First-principles data

HSE predicts that the (110) face of ZrTiO$_{4}$ (zirconium titanate) (I4$_{1}$md, no. 109) (film 9.4 angstroms in thickness) has an ionization potential of 8.49 eV.
HSE gives the $\mathrm{V_{Ge}}$ (q = 0) defect in a sheet of GeS (germanium monosulfide) (32-atom supercell) (remark: doubtful) an ionization potential of 6.36 eV.
rev-vdW-DF2 gives an arsenopyrite-type rhodium diphosphide(100) slab (P2$_{1}$/c, no. 14) (film 15.8 angstroms in thickness) an ionization potential of 5.42 eV.
HSE gives InNiRbCl6(11-20) (P312, No. 149) (6.3 Å film) an ionization potential of 7.99 eV.
HISS predicts that the (010) surface of Mg2CdZnSe4 (Cm) (10.4 Å film) has an ionization potential of 6.92 eV.
HSE predicts that an AlGeO$_{3}$(10$\bar{1}$0) slab (P$\bar{3}$1m, no. 162) (film 8.4 angstroms in thickness) has an ionization potential of 7.51 eV.
HSE predicts that a CdHgSeTe(11$\bar{2}$0) slab (R3m, no. 160) (film 6.7 angstroms in thickness) has an ionization potential of 5.76 eV.
optB88-vdW gives a two-dimensional structure of PtSSe (P$\bar{3}$m1, no. 164) (3 monolayers) (remark: doubtful) an ionization potential of 4.90 eV.
GGA-PBEsol predicts that the (001) surface of InTaO4 (C2/m) (6.6 Å film) has an ionization potential of 8.00 eV.
LAK predicts that a Tl$_{2}$ZrBr$_{6}$(110) slab (C2/m, no. 12) (film 11.9 angstroms in thickness) (remark: doubtful: the cells may differ in a second way, such as a distortion that only some of them made, so their differences needn't come from the stated change) has an ionization potential of 7.18 eV.
rev-vdW-DF2 gives a sheet of Hf2Zr2S7Se (Cm) (2 layers) an ionization potential of 6.27 eV.
GGA-PBEsol gives a FrLuS$_{2}$(11$\bar{2}$0) slab (R$\bar{3}$m, no. 166) (film 4.0 angstroms in thickness) an ionization potential of 5.02 eV.
SG4 gives a RbKAg$_{2}$Te$_{2}$(11$\bar{2}$0) slab (P$\bar{3}$m1, no. 164) (film 7.1 angstroms in thickness) an ionization potential of 4.31 eV.
r²SCAN predicts that the (110) surface of RbKNaSb (F-43m) (14.4 Å film) has an ionization potential of 2.23 eV.
HSE predicts that the (001) surface of MgB4 (Pnma) (7.4 Å film) has an ionization potential of 3.75 eV.
HISS predicts that a two-dimensional structure of Mo$_{2}$S$_{2}$SeTe (remark: doubtful) has an ionization potential of 5.62 eV.